DFT results

r²SCAN+D3(BJ) predicts that As4 Cd1 Ge2 Mg1 in No. 5 (ordered variant in C2) (remark: doubtful: it includes the strain energy of another functional's geometry) has a formation energy from the elements of -0.24 eV/atom.
optPBE-vdW gives InAl4AsSb4 in Imm2 (remark: doubtful: it includes the strain energy of another functional's geometry) a formation energy from the elements of -0.24 eV/atom.
DFT (LDA) gives Co2AuSn in P4/mmm (+2% biaxial strain in the (100) plane, other dimensions held) a magnetic moment per atom of 0.29 Bohr magnetons per atom.
Measurements on In1 S1 (Pnnm) find a formation enthalpy of -138.1 kJ/mol (298.15 K). PET-MAD-S 1.6 (machine-learned potential) gives In1 S1 in No. 221 a formation energy from the elements of -0.24 eV/atom.
HSEsol gives Cr1 Mo3 V8 in No. 12 a calculated band gap of 0.00 eV.
MACE-MPA-0 (machine-learned potential) predicts that Au3 Ni2 Y3 in No. 189 has an elastic stiffness coefficient c44 of 43.13 GPa, a Poisson's ratio (Hill) of 0.313, an isotropic aggregate V_P of 3.764 km s⁻¹, a v_t (polycrystal) of 1.965 km s⁻¹ and a Θ_D (elastic) of 240.1 K.
MGGAC predicts that C2 Cs1 Cu1 in No. 123 (remark: doubtful) has an orientationally averaged effective hole mass (harmonic average) of 1.057 m0.
DFT-PBEsol gives In4Al3NAs6 in R3m (+3% biaxial strain in the (0001) plane) an elastic strain energy of 17.01 meV atom⁻¹ and a ⟨σ_∥⟩ (tension positive) of 3.681 GPa.